Calculated properties

Q: What does DFT-LDA give for Ba3HfZr2O9 (space group P4/mmm, No. 123) (remark: doubtful)?
A: The reciprocal of the direction-averaged inverse hole effective mass is 1.179 m0.

Task: estimate the GGA-PBE result for ordered In0.5Al0.5As (space group F-43m, No. 216) (lattice parameters set to InAlP2 values).
Answer: reciprocal of the direction-averaged inverse hole effective mass 0.216 m0

Task: estimate the r²SCAN result for ordered Tl3Si0.5Ge0.5F7 (space group Cmmm, No. 65) (+1.2% (100) biaxial strain) (remark: doubtful).
Answer: reciprocal of the direction-averaged inverse hole effective mass 1.191 m0

Q: What does SCAN give for Al2B2N3P (space group Pmm2, No. 25) (pressure: 0.5 GPa) (remark: doubtful)?
A: The reciprocal of the direction-averaged inverse hole effective mass is 0.971 m0.

As measured, ZnO (wurtzite, P63mc) has a hole mass of 0.59 m_e.
Task: estimate the PBE+D4 result for ZnO (space group P63mc, No. 186).
Answer: reciprocal of the direction-averaged inverse hole effective mass 0.371 m0

Q: What does GGA-PBEsol give for ZrSn3S8 (space group R-3m, No. 166)?
A: The reciprocal of the direction-averaged inverse hole effective mass is 0.842 m0.

Q: What does GGA-PBE give for ScNbO4 (space group Cmmm, No. 65) (under +4.5% shear between [001] and [100])?
A: The reciprocal of the direction-averaged inverse hole effective mass is 2.212 m0, the strain-induced change in total energy is 9.169 meV atom⁻¹ and the shear component of the stress tensor is 5.386 GPa.

Task: estimate the GLLB-SC result for C5SiN8 (space group I-4, No. 82).
Answer: reciprocal of the direction-averaged inverse hole effective mass 1.990 m0

Task: estimate the GGA-PBEsol result for ordered Si0.5Ge0.5 (space group Cm, No. 8) (under +3% shear between [010] and [001]).
Answer: reciprocal of the direction-averaged inverse hole effective mass 0.128 m0

Task: estimate the SCAN result for Cu2GaAlO4 (space group P-3m1) (remark: doubtful).
Answer: reciprocal of the direction-averaged inverse hole effective mass 7.418 m0

Task: estimate the GGA-PBE result for ordered In0.5Ga0.5AlO3 (space group R3, No. 146).
Answer: reciprocal of the direction-averaged inverse hole effective mass 1.820 m0, G_H 92.02 GPa, isotropic Young's modulus in the Voigt–Reuss–Hill (VRH) scheme 237.9 GPa, C11 357.7 GPa and C12 147.6 GPa

Task: estimate the GGA-PBEsol result for Ga2AlSbAs2 (space group I-4m2, No. 119) (remark: doubtful: the gap is so narrow that the bands may be inverted).
Answer: reciprocal of the direction-averaged inverse hole effective mass 0.071 m0

Task: estimate the GGA-PBE result for an isolated sheet of CdMnCl4 (uniaxial ΔL/L_0 = +2% along the in-plane direction orthogonal to a shortest lattice vector) (remark: doubtful).
Answer: reciprocal of the direction-averaged inverse hole effective mass 1.423 m0

Q: What does GGA-PBEsol give for Zr3Si3N8 (space group R-3m, No. 166) (lattice parameters set to Ge3Si3N8 values)?
A: The reciprocal of the direction-averaged inverse hole effective mass is 0.535 m0.

Q: What does GGA-PBE give for GaAlP2 (space group Pmn21)?
A: The reciprocal of the direction-averaged inverse hole effective mass is 0.272 m0.

Task: estimate the optB88-vdW result for Lu4Ti3O12 (space group R-3) (-3% biaxial strain in the (0001) plane, other dimensions held) (remark: doubtful).
Answer: reciprocal of the direction-averaged inverse hole effective mass 1.693 m0

Q: What does DFT-LDA give for Zn8SSe4Te3 (space group P3m1) (remark: doubtful: the gap is so narrow that the bands may be inverted)?
A: The reciprocal of the direction-averaged inverse hole effective mass is 0.229 m0.

Task: estimate the GGA-PBEsol result for LaFeAl2O6 (space group I-42m) (remark: not the ground state).
Answer: reciprocal of the direction-averaged inverse hole effective mass 0.901 m0 and highest spin moment of any atom 3.895 μ_B

Task: estimate the PBEsol+D3(BJ) result for In3GaSe4 (space group P3m1) (-0.75% uniaxial strain along [1-100]).
Answer: reciprocal of the direction-averaged inverse hole effective mass 0.110 m0

When unstrained Se (trigonal, P3121) is measured, the hole mass is 1.4 m_e (density-of-states).
Task: estimate the DFT-LDA result for trigonal Se (under biaxial strain of +2.4% in the (0001) plane, other dimensions fixed).
Answer: reciprocal of the direction-averaged inverse hole effective mass 0.213 m0, strain-induced change in total energy 5.054 meV atom⁻¹ and half-trace of the in-plane stress tensor (compression negative) 1.330 GPa

Q: What does GGA-PBEsol give for ordered Sn0.4Si0.6C (space group R3m, No. 160) (+1% (10-10) biaxial strain)?
A: The reciprocal of the direction-averaged inverse hole effective mass is 0.462 m0, the strain-induced change in total energy is 3.130 meV atom⁻¹ and the half-trace of the in-plane stress tensor (compression negative) is 4.046 GPa.

Task: estimate the r²SCAN result for Li2LuCl5 (space group I4/m, No. 87) (remark: doubtful).
Answer: reciprocal of the direction-averaged inverse hole effective mass 1.256 m0

Q: What does GGA-PBE give for Zr5SiN8 (space group R-3m, No. 166) (remark: doubtful)?
A: The reciprocal of the direction-averaged inverse hole effective mass is 0.598 m0.

Q: What does GGA-PBEsol give for SnGeSiN4 (space group Cm, No. 8) (-1% (001) biaxial strain)?
A: The reciprocal of the direction-averaged inverse hole effective mass is 0.646 m0, the strain-induced change in total energy is 3.834 meV atom⁻¹ and the half-trace of the in-plane stress tensor (compression negative) is -5.738 GPa.

Q: What does PBE+D3 give for AlB5N4P2 (space group Amm2, No. 38) (pressure: 4.5 GPa) (remark: doubtful)?
A: The reciprocal of the direction-averaged inverse hole effective mass is 0.501 m0.

Task: estimate the GGA-PBE result for Pb3ZrTi2O9 (space group Pm, No. 6) ([010] axis strained uniaxially by -0.5%) (remark: doubtful).
Answer: reciprocal of the direction-averaged inverse hole effective mass 0.521 m0

Q: What does r²SCAN give for Sc2Ti2O7 (space group C2/m, No. 12) ([100] axis strained uniaxially by +1.5%) (remark: doubtful)?
A: The reciprocal of the direction-averaged inverse hole effective mass is 1.466 m0.

Task: estimate the GGA-PBE result for scheelite CaWO4 (pressure: 6 GPa) (remark: doubtful).
Answer: reciprocal of the direction-averaged inverse hole effective mass 2.099 m0

Task: estimate the GGA-PBEsol result for Mn3O4 (space group Fdd2, No. 43) (-2.4% [001] uniaxial strain, lateral dimensions fixed) (remark: doubtful).
Answer: reciprocal of the direction-averaged inverse hole effective mass 2.414 m0

When unstrained NaCrSe2 (R-3m) is measured, the ordered moment is 2.3 μB (for Cr, neutron diffraction).
Q: What does r²SCAN give for NaCrSe2 (space group R-3m, No. 166) ([1-100] axis strained uniaxially by +1.5%)?
A: The reciprocal of the direction-averaged inverse hole effective mass is 0.668 m0 and the highest spin moment of any atom is 3.148 μ_B.

Task: estimate the GGA-PBE result for YAl3B2N6 (space group P3m1, No. 156).
Answer: reciprocal of the direction-averaged inverse hole effective mass 1.615 m0

Task: estimate the revPBE result for Ga2Al2SnO8 (space group C2/m, No. 12) (+3% [001] uniaxial strain, lateral dimensions fixed).
Answer: reciprocal of the direction-averaged inverse hole effective mass 2.807 m0, strain-induced change in total energy 8.558 meV atom⁻¹ and uniaxial tensile stress (negative in compression) 7.705 GPa